Simulation summary

r²SCAN predicts that orthorhombic NiVB3 [#63] has a D_calc of 6.02 g/cm3, an energy relative to the most stable decomposition products of -3 meV atom⁻¹, a crystal binding energy relative to isolated atoms of 6.15 eV atom⁻¹ and a total DOS at the Fermi energy of 0.37 per eV per atom.

GGA-PBEsol gives tetragonal Ga8Sr [#139] a D_calc of 6.11 g/cm3 and a total DOS at the Fermi energy of 0.39 per eV per atom.

r²SCAN predicts that tetragonal RhCaH2 [#123] has a D_calc of 5.27 g/cm3, an energy relative to the most stable decomposition products of 10 meV atom⁻¹ and a total DOS at the Fermi energy of 0.22 per eV per atom.

r²SCAN gives hexagonal Cu2Li [#189] a D_calc of 6.27 g/cm3, a crystal binding energy relative to isolated atoms of 3.12 eV atom⁻¹ and a total DOS at the Fermi energy of 0.286 per eV per atom.

r²SCAN+rVV10 predicts that tetragonal Ba2H2Te [#139] has a D_calc of 5.08 g/cm3, an energy relative to the most stable decomposition products of -8 meV atom⁻¹ and a crystal binding energy relative to isolated atoms of 3.58 eV atom⁻¹.

r²SCAN predicts that cubic KBH4 [F-43m] has a D_calc of 1.23 g/cm3, an energy relative to the most stable decomposition products of 6 meV atom⁻¹ and a crystal binding energy relative to isolated atoms of 3.18 eV atom⁻¹. As measured, KBH4 (F-43m) has a density of 1.178 g/cm³ (cubic).

r²SCAN predicts that tetragonal BaNaBN2 [#129] has a D_calc of 3.77 g/cm3, an energy relative to the most stable decomposition products of 10 meV atom⁻¹ and a crystal binding energy relative to isolated atoms of 4.79 eV atom⁻¹.

r²SCAN+rVV10 gives monoclinic AsSeI [#14] a D_calc of 5.17 g/cm3, an energy relative to the most stable decomposition products of -21 meV atom⁻¹ and a crystal binding energy relative to isolated atoms of 2.59 eV atom⁻¹.